With r²SCAN, we obtain for CO₂ (Cmce) (remark: doubtful: it includes the strain energy of another functional's geometry) a relative energy vs. the Pbcn polymorph of -4.06 meV atom⁻¹. Calculations on anatase-type ZrO2 (I41/amd) with RPA@r2SCAN yield a relative energy vs. the Pbcn polymorph of 32.99 meV atom⁻¹.